Relaxed structures from a DFT study of interstitial Li at the C core of the basal 30° Shockley partial in SiC (P63mc)

They can include metastable forms and reference structures, such as a clean host or a free molecule. Learned potentials proposed many of the starting structures, and made any amorphous part.

The defect in the dipole's cell (C448LiSi448, charge +1), relaxed in r2SCAN:
897
Lattice="19.1785 -20.1684 -0.681 18.2296 20.1684 0.7312 0 0 12.3107" pbc="T T T"
Si 20.821 -2.2 0.132
C 15.398 -0.332 0.082
C 17.269 -17.957 0.193
Si 20.83 -17.332 0.197
C 20.898 -5.353 0.241
Si 19.108 -4.73 0.228
C 19.054 -2.834 0.157
C 24.433 -2.8 0.184
Si 15.498 -2.224 0.19
Si 26.21 -2.136 0.197
C 15.552 -15.434 0.286
C 20.886 -15.442 0.251
Si 19.11 -14.809 0.261
C 19.14 -12.914 0.291
C 24.501 -12.926 0.316
Si 15.584 -12.289 0.325
Si 20.924 -12.289 0.292
C 15.593 -10.404 0.324
C 20.932 -10.398 0.303
Si 17.369 -9.773 0.302
Si 22.713 -9.761 0.324
C 17.363 -7.88 0.284
C 22.707 -7.861 0.318
Si 15.584 -7.264 0.297
Si 20.919 -7.244 0.284
C 15.565 -5.377 0.269
Si 13.786 -4.763 0.309
Si 24.474 -4.695 0.278
C 13.746 -2.866 0.271
Si 10.252 -2.326 0.337
C 13.805 -12.903 0.364
Si 26.286 -12.301 0.36
C 10.257 -10.39 0.426
C 26.287 -10.401 0.385
Si 12.037 -9.776 0.375
C 12.033 -7.892 0.355
Si 10.253 -7.288 0.416
Si 26.285 -7.209 0.393
C 10.25 -5.412 0.42
C 26.281 -5.299 0.359
Si 28.07 -9.765 0.452
C 28.067 -7.855 0.478
Si 8.478 -4.788 0.495
Si 29.895 -4.697 0.544
C 8.486 -2.903 0.533
C 31.673 -5.35 0.597
C 29.94 -2.801 0.604
Si 8.589 0.217 0.574
C 3.217 -2.845 0.666
Si 4.993 -2.225 0.651
Si 31.753 -2.191 0.69
C 5.071 -0.328 0.749
C 31.88 -0.297 0.837
Si 3.318 0.312 0.778
Si 35.418 0.321 0.839
Si 30.142 0.345 0.911
C 3.423 2.202 0.876
Si 7.037 2.792 0.946
C 8.849 2.113 0.997
C 30.202 2.243 1.026
Si 33.738 2.845 0.962
C 7.09 4.685 1.001
Si 5.297 5.341 0.967
Si 28.48 2.972 1.142
Si 10.698 5.308 1.124
Si 32.016 5.374 1.07
C 10.689 7.214 1.127
C 28.49 4.828 1.163
Si 26.71 5.421 1.24
C 26.708 7.298 1.231
Si 12.474 7.857 1.208
Si 28.488 7.904 1.172
C 12.464 9.754 1.217
Si 24.926 10.398 1.227
C 24.928 12.281 1.222
Si 12.472 12.924 1.249
C 24.999 2.253 1.315
C 12.496 4.687 1.26
C 23.182 4.753 1.322
Si 16.081 5.351 1.328
Si 21.406 5.373 1.342
C 16.052 7.245 1.284
C 21.384 7.265 1.309
Si 17.829 7.877 1.305
Si 23.154 7.897 1.284
C 17.817 9.765 1.293
C 23.149 9.777 1.266
Si 14.249 10.391 1.263
Si 19.597 10.399 1.292
C 14.253 12.291 1.283
C 19.603 12.292 1.3
Si 17.827 12.915 1.309
Si 23.157 12.906 1.269
C 17.852 14.804 1.34
C 23.172 14.791 1.301
Si 16.08 15.438 1.339
Si 21.407 15.429 1.337
Si 25.075 0.353 1.437
Li 10.608 1.145 1.366
C 14.349 2.19 1.425
C 19.707 2.215 1.427
Si 12.557 2.806 1.352
Si 17.922 2.838 1.426
Si 23.225 2.865 1.371
C 17.866 4.725 1.358
C 16.131 17.334 1.401
Si 17.92 17.963 1.418
C 23.344 -0.297 1.525
Si 19.811 0.32 1.533
C 18.001 19.859 1.497
C 18.061 -0.323 1.573
Si 14.467 0.3 1.599
C 19.929 -17.959 1.722
Si 18.164 -17.329 1.74
C 16.396 -2.847 1.729
C 21.731 -2.822 1.694
Si 18.155 -2.212 1.684
Si 23.503 -2.181 1.688
C 12.663 -0.35 1.682
C 18.214 -15.439 1.794
Si 16.445 -14.805 1.824
Si 21.788 -14.813 1.799
C 21.818 -12.915 1.829
Si 18.251 -12.29 1.835
C 18.26 -10.402 1.84
Si 20.039 -9.768 1.838
C 14.695 -7.881 1.845
C 20.031 -7.872 1.824
Si 18.249 -7.254 1.815
C 18.227 -5.365 1.779
C 23.583 -5.334 1.819
Si 16.445 -4.743 1.79
Si 21.784 -4.718 1.774
C 27.207 -2.72 1.816
Si 12.832 -2.246 1.804
C 16.471 -12.913 1.855
Si 12.924 -12.276 1.913
Si 23.603 -12.291 1.852
C 12.928 -10.397 1.905
C 23.61 -10.395 1.87
Si 14.703 -9.773 1.866
Si 25.392 -9.757 1.915
C 25.388 -7.847 1.921
Si 12.914 -7.27 1.882
Si 23.598 -7.229 1.861
C 12.895 -5.38 1.865
Si 11.115 -4.764 1.943
Si 27.191 -4.653 1.904
Si 9.364 -9.775 1.974
C 9.362 -7.898 1.961
Si 7.588 -7.278 2.021
Si 28.966 -7.222 2.035
C 7.597 -5.399 2.044
C 11.069 -2.832 1.95
C 28.976 -5.317 2.052
Si 5.835 -4.754 2.105
Si 7.658 -2.268 2.119
Si 29.052 -2.158 2.144
Si 32.581 -4.721 2.161
C 5.873 -2.857 2.164
C 32.632 -2.825 2.228
Si 2.344 -2.21 2.217
C 7.814 -0.37 2.198
Si 34.43 -2.201 2.267
C 2.417 -0.314 2.295
Si 0.663 0.319 2.317
Si 6.008 0.288 2.283
Si 27.636 0.551 2.347
C 34.52 -0.306 2.366
Si 32.761 0.33 2.403
Si 4.335 2.823 2.433
C 29.274 -0.293 2.455
C 6.122 2.175 2.451
C 32.844 2.22 2.496
C 4.392 4.714 2.49
Si 31.092 2.862 2.566
C 9.783 4.684 2.639
C 31.125 4.751 2.614
Si 7.984 5.33 2.566
C 8.003 7.231 2.588
C 27.62 2.37 2.705
Si 9.739 2.818 2.694
Si 29.37 5.419 2.694
C 29.376 7.297 2.703
Si 9.79 7.857 2.656
C 9.787 9.757 2.681
Si 11.57 10.396 2.747
Si 25.852 2.919 2.824
C 25.827 4.792 2.798
Si 13.399 5.335 2.804
Si 24.055 5.397 2.844
C 13.374 7.232 2.763
C 24.043 7.283 2.821
Si 15.156 7.868 2.812
Si 20.494 7.885 2.846
Si 25.818 7.903 2.777
C 15.144 9.759 2.808
C 20.485 9.77 2.83
C 25.815 9.778 2.758
Si 16.926 10.395 2.829
Si 22.262 10.402 2.809
C 11.569 12.301 2.773
C 16.931 12.291 2.843
C 22.267 12.29 2.811
Si 15.152 12.916 2.831
Si 20.494 12.914 2.839
C 11.588 2.139 2.891
C 22.357 2.23 2.93
C 15.191 4.714 2.869
C 20.527 4.736 2.893
Si 18.748 5.362 2.89
C 18.721 7.255 2.85
C 15.177 14.808 2.863
C 20.515 14.801 2.871
Si 18.747 15.435 2.888
C 18.793 17.329 2.946
C 26.055 -0.246 2.99
Si 22.449 0.335 3.045
C 17.04 2.205 2.976
Si 15.249 2.828 2.954
Si 20.579 2.848 2.952
C 15.407 -0.336 3.129
C 20.701 -0.312 3.091
Si 17.157 0.31 3.087
C 19.052 -2.835 3.237
Si 20.818 -2.199 3.212
C 17.269 -17.957 3.27
Si 20.831 -17.332 3.273
C 20.886 -15.442 3.328
Si 19.111 -14.809 3.338
C 15.565 -5.377 3.344
C 20.897 -5.354 3.32
Si 19.107 -4.73 3.306
C 13.745 -2.868 3.329
C 24.449 -2.787 3.261
Si 15.498 -2.227 3.255
Si 26.238 -2.117 3.28
Si 11.82 0.233 3.336
C 15.552 -15.434 3.363
C 13.806 -12.903 3.441
C 19.14 -12.914 3.369
C 24.497 -12.921 3.394
Si 15.585 -12.289 3.401
Si 20.923 -12.289 3.37
Si 26.285 -12.3 3.442
C 15.593 -10.404 3.399
C 20.932 -10.398 3.38
Si 17.369 -9.773 3.379
Si 22.713 -9.762 3.402
C 12.033 -7.893 3.432
C 17.363 -7.88 3.36
C 22.706 -7.862 3.396
Si 15.584 -7.264 3.375
Si 20.919 -7.245 3.362
C 26.283 -5.299 3.435
Si 13.786 -4.764 3.381
Si 24.48 -4.689 3.355
C 10.256 -10.389 3.504
C 26.287 -10.4 3.464
Si 12.037 -9.776 3.451
Si 28.07 -9.764 3.531
Si 10.253 -7.29 3.485
Si 26.285 -7.209 3.47
C 10.248 -5.415 3.491
C 28.067 -7.854 3.555
Si 8.475 -4.794 3.584
Si 29.893 -4.699 3.627
C 8.474 -2.916 3.646
Si 10.229 -2.322 3.597
C 31.672 -5.35 3.676
C 3.218 -2.845 3.738
C 29.936 -2.803 3.694
Si 4.994 -2.224 3.721
Si 31.748 -2.186 3.775
C 5.078 -0.327 3.796
Si 3.322 0.312 3.837
Si 8.588 0.266 3.847
C 31.86 -0.293 3.934
Si 35.42 0.321 3.917
Si 30.102 0.353 4.006
C 3.425 2.202 3.951
Si 7.016 2.811 4.036
Si 33.738 2.846 4.039
Si 5.291 5.348 4.047
C 8.796 2.148 4.112
C 30.205 2.241 4.11
C 7.076 4.7 4.081
Si 32.017 5.375 4.147
C 10.219 -0.504 4.16
Si 28.474 2.928 4.229
C 28.486 4.804 4.245
Si 10.703 5.318 4.214
C 10.691 7.22 4.206
Si 28.487 7.906 4.25
C 12.5 4.687 4.33
Si 26.712 5.415 4.318
C 26.709 7.296 4.309
Si 12.475 7.859 4.286
C 12.465 9.755 4.295
C 23.149 9.777 4.343
Si 14.25 10.392 4.341
Si 24.926 10.399 4.304
C 24.929 12.283 4.299
Si 12.472 12.925 4.327
Si 23.157 12.907 4.345
C 24.999 2.262 4.389
Si 12.54 2.799 4.432
Si 23.226 2.866 4.446
C 17.865 4.724 4.437
C 23.182 4.754 4.399
Si 16.079 5.35 4.407
Si 21.406 5.374 4.419
C 16.052 7.245 4.363
C 21.384 7.265 4.387
Si 17.829 7.877 4.383
Si 23.154 7.897 4.361
C 17.817 9.765 4.371
Si 19.597 10.399 4.37
C 14.253 12.291 4.361
C 19.602 12.292 4.378
Si 17.827 12.915 4.387
C 17.852 14.804 4.418
C 23.173 14.792 4.374
Si 16.08 15.438 4.417
Si 21.407 15.43 4.413
Si 25.115 0.37 4.497
C 14.355 2.189 4.492
C 19.705 2.215 4.506
Si 17.92 2.836 4.506
C 16.132 17.333 4.478
Si 17.92 17.963 4.496
C 23.365 -0.288 4.586
Si 19.802 0.319 4.613
C 18.002 19.859 4.576
C 18.044 -0.321 4.653
Si 14.551 0.296 4.664
C 19.932 -17.96 4.8
Si 18.164 -17.33 4.818
C 16.386 -2.844 4.807
C 21.736 -2.82 4.768
Si 18.148 -2.211 4.762
Si 23.508 -2.173 4.761
C 12.862 -0.375 4.762
C 18.215 -15.44 4.872
Si 16.444 -14.806 4.902
Si 21.784 -14.809 4.878
C 16.47 -12.912 4.932
C 21.816 -12.913 4.908
Si 18.25 -12.29 4.912
Si 23.603 -12.291 4.932
C 18.259 -10.402 4.917
C 23.61 -10.395 4.949
Si 14.707 -9.779 4.944
Si 20.038 -9.768 4.916
C 14.706 -7.894 4.923
C 20.03 -7.872 4.902
Si 18.247 -7.254 4.893
Si 23.598 -7.229 4.937
C 12.929 -5.419 4.942
C 18.224 -5.365 4.857
C 23.584 -5.334 4.893
Si 16.44 -4.741 4.868
Si 21.786 -4.716 4.851
C 27.198 -2.731 4.897
Si 12.879 -2.275 4.881
Si 12.924 -12.275 4.99
C 12.929 -10.396 4.983
Si 25.392 -9.756 4.994
C 9.364 -7.89 5.039
C 25.389 -7.846 4.999
Si 12.931 -7.29 4.959
Si 11.155 -4.841 5.017
Si 27.189 -4.656 4.982
C 11.168 -3.008 5.019
Si 9.365 -9.772 5.052
Si 7.587 -7.28 5.1
Si 28.965 -7.223 5.113
C 7.589 -5.405 5.125
C 28.973 -5.321 5.131
Si 5.826 -4.758 5.183
Si 32.582 -4.723 5.237
C 5.842 -2.869 5.243
Si 7.599 -2.253 5.199
Si 29.023 -2.147 5.223
C 32.636 -2.828 5.304
Si 2.351 -2.21 5.295
Si 34.432 -2.201 5.344
C 7.613 -0.355 5.296
C 2.435 -0.314 5.372
C 34.526 -0.306 5.441
Si 0.671 0.317 5.395
Si 5.923 0.303 5.372
C 29.162 -0.262 5.516
Si 32.773 0.331 5.472
C 6.093 2.189 5.533
Si 4.324 2.833 5.515
C 32.848 2.221 5.574
Si 31.096 2.864 5.641
C 4.385 4.721 5.569
Si 7.998 5.317 5.642
Si 9.798 2.749 5.707
C 9.796 4.657 5.71
C 31.126 4.752 5.691
C 8.007 7.225 5.665
Si 9.791 7.856 5.736
C 27.591 2.373 5.778
Si 29.371 5.421 5.763
C 13.373 7.228 5.841
C 29.377 7.298 5.777
C 9.787 9.758 5.76
C 25.816 9.78 5.835
Si 11.57 10.395 5.825
C 10.245 -0.515 5.902
Si 25.838 2.929 5.899
C 15.189 4.711 5.949
C 25.822 4.799 5.877
Si 13.396 5.328 5.884
Si 24.052 5.401 5.922
C 18.721 7.255 5.928
C 24.042 7.285 5.898
Si 15.155 7.867 5.89
Si 20.495 7.885 5.924
Si 25.818 7.904 5.853
C 15.143 9.758 5.885
C 20.486 9.77 5.907
Si 16.926 10.394 5.907
Si 22.262 10.402 5.887
C 11.569 12.301 5.851
C 16.931 12.29 5.921
C 22.268 12.292 5.888
Si 15.153 12.916 5.909
Si 20.495 12.914 5.917
C 15.178 14.807 5.941
C 20.517 14.802 5.948
C 25.948 -0.284 6.046
C 11.637 2.152 5.955
C 22.361 2.23 6.007
Si 15.24 2.824 6.031
Si 20.582 2.847 6.029
C 20.529 4.736 5.97
Si 18.748 5.361 5.967
Si 18.748 15.436 5.966
C 18.797 17.331 6.024
Si 22.461 0.336 6.113
Si 27.59 0.555 6.141
C 17.036 2.205 6.056
C 15.402 -0.333 6.239
C 20.711 -0.312 6.163
Si 11.87 0.262 6.206
Si 17.154 0.31 6.185
C 17.269 -17.957 6.348
C 19.055 -2.835 6.311
C 24.433 -2.8 6.34
Si 15.499 -2.224 6.345
Si 20.822 -2.2 6.287
Si 20.829 -17.332 6.353
C 15.552 -15.434 6.441
C 20.885 -15.442 6.406
Si 19.11 -14.809 6.416
C 19.14 -12.913 6.446
Si 20.923 -12.289 6.448
C 17.363 -7.88 6.439
Si 20.92 -7.244 6.439
C 15.565 -5.378 6.424
C 20.899 -5.354 6.396
Si 19.109 -4.731 6.382
Si 24.474 -4.695 6.433
C 13.747 -2.868 6.428
Si 26.21 -2.136 6.352
C 13.805 -12.903 6.519
C 24.5 -12.926 6.471
Si 15.584 -12.289 6.48
C 15.593 -10.404 6.48
C 20.932 -10.398 6.458
C 26.287 -10.402 6.542
Si 12.036 -9.777 6.53
Si 17.369 -9.774 6.457
Si 22.713 -9.761 6.48
C 12.033 -7.894 6.509
C 22.707 -7.861 6.473
Si 15.584 -7.265 6.452
Si 26.285 -7.209 6.549
C 26.281 -5.299 6.514
Si 13.786 -4.763 6.464
Si 10.249 -2.322 6.492
C 10.257 -10.39 6.582
Si 28.07 -9.765 6.609
C 28.067 -7.855 6.634
Si 10.253 -7.288 6.571
C 10.25 -5.413 6.575
Si 8.478 -4.788 6.65
Si 29.895 -4.697 6.7
C 8.486 -2.906 6.69
Si 8.665 0.248 6.749
C 31.673 -5.35 6.753
C 3.218 -2.845 6.822
C 29.94 -2.801 6.759
Si 4.994 -2.223 6.806
Si 31.753 -2.191 6.846
C 5.071 -0.328 6.906
Si 3.32 0.312 6.934
C 31.88 -0.297 6.993
Si 35.418 0.321 6.994
C 3.421 2.202 7.033
Si 30.142 0.345 7.066
Si 7.044 2.791 7.099
Si 33.738 2.845 7.117
Si 5.298 5.341 7.123
C 8.846 2.115 7.154
C 30.202 2.243 7.181
C 7.088 4.686 7.155
Si 32.016 5.374 7.225
Si 7.109 7.864 7.199
Si 28.48 2.972 7.297
C 28.49 4.828 7.318
Si 10.699 5.302 7.284
C 10.689 7.213 7.283
Si 28.487 7.904 7.327
C 12.497 4.683 7.416
Si 26.71 5.421 7.396
C 16.052 7.245 7.44
C 26.708 7.298 7.387
Si 12.473 7.855 7.364
Si 23.154 7.897 7.439
C 12.465 9.753 7.373
C 17.817 9.765 7.448
C 23.149 9.777 7.421
Si 14.249 10.391 7.418
Si 19.596 10.399 7.448
Si 24.926 10.398 7.382
C 14.253 12.29 7.438
C 24.928 12.281 7.378
Si 12.472 12.924 7.405
Si 23.157 12.907 7.425
C 24.999 2.253 7.47
Si 12.53 2.788 7.509
Si 23.225 2.865 7.527
C 17.866 4.725 7.514
C 23.182 4.753 7.477
Si 16.08 5.35 7.484
Si 21.406 5.373 7.498
C 21.384 7.265 7.465
Si 17.829 7.876 7.46
C 19.602 12.292 7.455
Si 17.826 12.915 7.464
C 17.851 14.804 7.495
C 23.173 14.792 7.456
Si 16.08 15.438 7.495
Si 21.408 15.43 7.493
Si 25.075 0.353 7.592
C 14.342 2.187 7.577
C 19.707 2.215 7.582
Si 17.921 2.837 7.581
C 16.131 17.334 7.556
Si 17.919 17.963 7.573
C 18.066 -0.323 7.726
C 23.344 -0.297 7.681
Si 14.462 0.296 7.75
Si 19.814 0.32 7.688
C 18.001 19.859 7.652
C 21.732 -2.823 7.849
Si 18.157 -2.213 7.838
Si 23.503 -2.181 7.844
C 12.67 -0.357 7.838
C 19.929 -17.959 7.878
Si 18.164 -17.329 7.896
C 18.214 -15.439 7.95
C 18.229 -5.366 7.934
Si 16.447 -4.744 7.944
Si 21.784 -4.718 7.93
C 16.4 -2.85 7.882
Si 16.445 -14.805 7.98
Si 21.789 -14.814 7.954
C 16.471 -12.913 8.01
C 21.818 -12.916 7.985
Si 18.251 -12.29 7.99
Si 23.604 -12.292 8.007
C 18.26 -10.402 7.995
C 23.61 -10.396 8.025
Si 14.703 -9.774 8.021
Si 20.039 -9.768 7.994
C 14.695 -7.882 8.001
C 20.032 -7.872 7.98
Si 12.914 -7.272 8.036
Si 18.25 -7.255 7.971
Si 23.598 -7.229 8.017
C 12.895 -5.384 8.018
C 23.583 -5.334 7.974
C 27.207 -2.72 7.971
Si 12.834 -2.243 7.956
Si 12.924 -12.276 8.069
C 12.928 -10.398 8.061
Si 9.364 -9.776 8.129
Si 25.392 -9.758 8.071
C 9.362 -7.898 8.116
C 25.388 -7.847 8.076
Si 11.115 -4.763 8.097
Si 27.192 -4.653 8.059
C 11.07 -2.831 8.105
Si 7.588 -7.278 8.176
Si 28.966 -7.222 8.19
C 7.597 -5.401 8.199
C 28.976 -5.317 8.207
Si 5.836 -4.753 8.26
Si 32.581 -4.722 8.316
C 5.875 -2.856 8.319
Si 7.662 -2.262 8.271
Si 29.052 -2.158 8.3
C 7.826 -0.368 8.35
C 32.631 -2.825 8.384
Si 2.344 -2.21 8.372
Si 34.43 -2.201 8.423
C 2.417 -0.314 8.45
Si 6.019 0.287 8.433
C 34.52 -0.306 8.522
Si 0.663 0.319 8.473
Si 27.636 0.551 8.503
C 29.274 -0.293 8.61
Si 32.761 0.33 8.558
C 6.122 2.174 8.604
Si 4.338 2.821 8.588
C 4.393 4.713 8.646
C 32.844 2.22 8.652
Si 31.092 2.862 8.722
Si 7.998 5.313 8.718
C 8.007 7.222 8.743
Si 9.78 2.73 8.776
C 9.791 4.645 8.786
C 31.125 4.751 8.77
Si 29.37 5.419 8.849
Si 9.791 7.853 8.811
C 9.787 9.756 8.837
C 27.62 2.37 8.86
C 13.374 7.228 8.919
C 29.376 7.296 8.858
Si 25.818 7.903 8.932
C 25.815 9.778 8.913
Si 11.569 10.394 8.902
C 11.569 12.3 8.929
Si 25.852 2.918 8.98
C 15.191 4.711 9.024
C 20.527 4.736 9.049
C 25.827 4.792 8.953
Si 13.398 5.329 8.957
Si 18.748 5.361 9.045
Si 24.055 5.397 9
C 18.721 7.255 9.006
C 24.043 7.282 8.976
Si 15.155 7.867 8.967
Si 20.494 7.884 9.001
C 15.143 9.758 8.963
C 20.485 9.77 8.985
Si 16.926 10.394 8.985
Si 22.262 10.402 8.964
C 16.931 12.29 8.998
C 22.267 12.29 8.966
Si 15.152 12.916 8.987
Si 20.494 12.914 8.994
C 15.177 14.807 9.018
C 20.515 14.801 9.026
Si 18.747 15.435 9.044
C 26.055 -0.246 9.145
C 11.609 2.132 9.052
C 17.04 2.204 9.13
C 22.357 2.23 9.085
Si 15.244 2.824 9.103
Si 20.579 2.848 9.107
C 18.793 17.329 9.102
C 20.702 -0.312 9.247
Si 17.163 0.309 9.238
Si 22.449 0.335 9.201
C 15.418 -0.34 9.274
C 17.268 -17.957 9.425
Si 20.832 -17.333 9.429
C 19.053 -2.835 9.392
C 24.449 -2.787 9.416
Si 15.502 -2.231 9.406
Si 20.819 -2.2 9.367
Si 26.237 -2.117 9.436
Si 11.796 0.25 9.423
C 15.552 -15.434 9.518
C 20.887 -15.442 9.483
Si 19.111 -14.809 9.493
C 19.141 -12.914 9.524
C 24.499 -12.923 9.549
Si 20.924 -12.289 9.525
C 20.932 -10.398 9.536
Si 17.37 -9.774 9.534
C 17.364 -7.881 9.515
Si 15.586 -7.267 9.53
Si 20.919 -7.245 9.517
C 15.568 -5.381 9.498
C 20.898 -5.354 9.476
Si 13.79 -4.771 9.532
Si 19.108 -4.731 9.462
Si 24.48 -4.689 9.51
C 13.753 -2.882 9.474
C 13.806 -12.903 9.597
Si 15.585 -12.289 9.556
C 15.593 -10.404 9.554
C 26.288 -10.403 9.619
Si 12.037 -9.777 9.606
Si 22.713 -9.762 9.557
C 12.033 -7.893 9.587
C 22.706 -7.862 9.551
Si 10.253 -7.29 9.639
Si 26.285 -7.209 9.625
C 10.249 -5.417 9.646
C 26.283 -5.299 9.59
C 10.256 -10.389 9.66
Si 28.07 -9.765 9.685
C 28.067 -7.855 9.711
Si 8.476 -4.795 9.737
C 31.672 -5.351 9.831
Si 29.893 -4.699 9.782
C 8.477 -2.918 9.799
C 29.936 -2.803 9.849
Si 10.23 -2.319 9.751
C 3.218 -2.845 9.893
Si 4.994 -2.225 9.874
Si 31.748 -2.186 9.93
C 5.077 -0.328 9.946
Si 3.321 0.311 9.99
Si 8.595 0.261 9.987
C 31.86 -0.293 10.089
Si 35.42 0.321 10.072
C 3.426 2.201 10.107
Si 30.102 0.353 10.161
C 8.807 2.138 10.242
Si 7.027 2.806 10.179
Si 33.738 2.846 10.194
C 7.08 4.695 10.234
Si 5.295 5.346 10.2
C 10.224 -0.5 10.312
C 30.205 2.241 10.265
Si 32.017 5.374 10.302
Si 7.109 7.863 10.275
Si 28.474 2.928 10.384
C 28.486 4.804 10.4
Si 10.701 5.301 10.353
C 10.69 7.211 10.359
Si 12.473 7.855 10.44
Si 28.487 7.906 10.405
C 24.998 2.262 10.545
C 12.502 4.681 10.49
Si 26.712 5.415 10.474
C 16.052 7.244 10.518
C 21.384 7.265 10.542
C 26.709 7.296 10.464
Si 17.829 7.876 10.538
Si 23.154 7.897 10.517
C 12.464 9.753 10.45
C 17.817 9.764 10.526
C 23.149 9.777 10.498
Si 14.249 10.391 10.495
Si 19.596 10.398 10.526
Si 24.926 10.399 10.459
C 14.253 12.29 10.516
C 19.602 12.292 10.533
C 24.928 12.282 10.454
Si 12.472 12.924 10.482
Si 17.827 12.915 10.542
Si 23.157 12.907 10.5
C 23.173 14.791 10.528
Si 12.542 2.792 10.578
Si 23.226 2.866 10.601
C 17.865 4.724 10.592
C 23.182 4.754 10.554
Si 16.079 5.349 10.561
Si 21.406 5.374 10.575
C 17.852 14.804 10.573
Si 16.08 15.438 10.572
Si 21.407 15.429 10.568
C 16.132 17.333 10.634
C 23.364 -0.288 10.741
Si 25.115 0.37 10.652
C 14.358 2.184 10.65
C 19.705 2.215 10.661
Si 17.92 2.835 10.659
Si 17.92 17.963 10.651
C 18.001 19.859 10.731
C 12.885 -0.403 10.842
C 18.045 -0.322 10.808
Si 14.566 0.291 10.8
Si 19.802 0.319 10.768
C 21.736 -2.82 10.924
Si 18.149 -2.211 10.917
Si 23.508 -2.173 10.916
C 19.932 -17.961 10.955
Si 18.165 -17.33 10.973
C 18.215 -15.44 11.027
Si 21.785 -14.81 11.033
Si 18.248 -7.255 11.049
C 18.224 -5.365 11.012
C 23.584 -5.334 11.049
Si 16.44 -4.742 11.024
Si 21.786 -4.716 11.006
C 16.386 -2.845 10.963
Si 12.888 -2.297 11.017
Si 16.445 -14.806 11.058
C 16.47 -12.912 11.088
C 21.817 -12.914 11.063
Si 12.924 -12.275 11.146
Si 18.251 -12.29 11.068
Si 23.603 -12.291 11.086
C 12.929 -10.396 11.139
C 18.26 -10.402 11.073
C 23.61 -10.396 11.104
Si 14.708 -9.779 11.099
Si 20.038 -9.768 11.072
Si 25.392 -9.757 11.147
C 14.706 -7.895 11.078
C 20.03 -7.872 11.057
Si 12.931 -7.29 11.114
Si 23.598 -7.229 11.093
C 12.929 -5.42 11.096
Si 27.189 -4.657 11.138
C 27.198 -2.731 11.052
Si 9.365 -9.772 11.207
C 9.364 -7.89 11.195
C 25.389 -7.846 11.153
Si 11.155 -4.843 11.171
C 11.17 -3.008 11.173
Si 7.587 -7.28 11.256
Si 28.965 -7.223 11.268
C 7.589 -5.404 11.279
C 28.973 -5.321 11.286
Si 5.825 -4.761 11.338
Si 7.596 -2.268 11.347
Si 32.582 -4.723 11.393
C 5.84 -2.872 11.398
Si 2.351 -2.21 11.449
Si 29.023 -2.147 11.379
C 7.602 -0.369 11.429
C 32.636 -2.828 11.459
Si 34.432 -2.201 11.499
C 2.436 -0.314 11.526
Si 0.671 0.317 11.55
Si 5.913 0.301 11.519
C 34.526 -0.306 11.597
Si 32.773 0.331 11.627
C 29.162 -0.262 11.671
C 6.101 2.186 11.685
C 32.848 2.221 11.729
Si 4.327 2.833 11.668
C 4.387 4.72 11.723
Si 9.782 2.754 11.82
Si 31.096 2.864 11.796
C 31.126 4.752 11.847
Si 7.996 5.315 11.794
C 8.008 7.223 11.821
C 27.591 2.373 11.933
C 9.797 4.652 11.863
Si 29.371 5.421 11.918
C 29.377 7.298 11.933
Si 9.791 7.854 11.888
C 9.787 9.756 11.914
C 25.822 4.799 12.032
Si 13.398 5.33 12.034
C 13.373 7.228 11.996
Si 15.155 7.867 12.045
Si 25.818 7.904 12.009
C 15.143 9.758 12.041
C 25.816 9.78 11.991
Si 11.569 10.395 11.98
Si 22.262 10.402 12.042
C 11.569 12.3 12.006
C 22.268 12.292 12.043
C 10.259 -0.507 12.07
C 11.648 2.121 12.119
Si 25.838 2.929 12.055
C 15.189 4.711 12.104
C 20.529 4.736 12.126
Si 18.748 5.361 12.122
Si 24.052 5.401 12.077
C 18.721 7.255 12.083
C 24.042 7.285 12.054
Si 20.495 7.885 12.079
C 20.486 9.77 12.063
Si 16.926 10.394 12.063
C 16.931 12.29 12.076
Si 15.152 12.915 12.064
Si 20.494 12.914 12.072
C 15.178 14.806 12.096
C 20.517 14.802 12.103
Si 18.748 15.436 12.121
C 25.948 -0.284 12.201
C 17.037 2.205 12.212
C 22.361 2.23 12.162
Si 15.244 2.824 12.183
Si 20.581 2.847 12.184
C 18.797 17.331 12.18
C 20.709 -0.312 12.32
Si 11.959 0.195 12.266
Si 17.154 0.31 12.34
Si 22.46 0.336 12.268
Si 27.59 0.555 12.297
